Simulation summary

Calculations on a selenium dopant on an oxygen site in monoclinic hafnium dioxide in P2$_{1}$/c (oxygen site having 3 hafnium neighbours, mean distance 2.08 Å, excess of spin-up over spin-down worth 0 μB at charge 0 and 1 μB at charge -1) with HSE06 (remark: such values missed their lab check) yield an E(q = 0, R$_{eq}$ of q = -1) − E(q = 0, R$_{eq}$ of q = 0) of 0.90 eV, a S (q = 0, from the q = -1 geometry) of 23, an effective harmonic phonon energy of the q = 0 potential energy curve in the 0/-1 configuration coordinate diagram of 31 meV and an effective harmonic phonon energy of the q = -1 potential energy curve in the 0/-1 configuration coordinate diagram of 27 meV. With HSE06, we obtain for interstitial Au in wurtzite GaN in P63mc (net spin 0 μB at charge +1 and 1 μB at charge 0, in a metastable form at charge +1) (remark: such values missed their lab check) an E(q = +1, R$_{eq}$ of q = 0) − E(q = +1, R$_{eq}$ of q = +1) of 0.86 eV. Calculations on cobalt at a substitutional site in elemental silicon-I (net spin moment: 1 μB for charge 0, 2 μB for charge -1) with HISS (remark: may be a broken-symmetry spin state; such values missed their lab check) yield an E(q = 0, R$_{eq}$ of q = -1) − E(q = 0, R$_{eq}$ of q = 0) of 0.12 eV, a S (q = 0, from the q = -1 geometry) of 4.7, an effective harmonic phonon energy of the q = 0 potential energy curve in the 0/-1 configuration coordinate diagram of 24 meV, an E(q = -1, R$_{eq}$ of q = 0) − E(q = -1, R$_{eq}$ of q = -1) of 0.12 eV, a S (q = -1, from the q = 0 geometry) of 4.7 and an effective harmonic phonon energy of the q = -1 potential energy curve in the 0/-1 configuration coordinate diagram of 25 meV. Calculations on an antimony dopant on a silicon site in quartz (silicon(IV) oxide) in P3$_{2}$21 (net spin moment: 0 μB for charge +1, 1 μB for charge 0) with r2SCAN (remark: such values missed their lab check) yield an E(q = +1, R$_{eq}$ of q = 0) − E(q = +1, R$_{eq}$ of q = +1) of 1.88 eV and an E(q = 0, R$_{eq}$ of q = +1) − E(q = 0, R$_{eq}$ of q = 0) of 1.65 eV.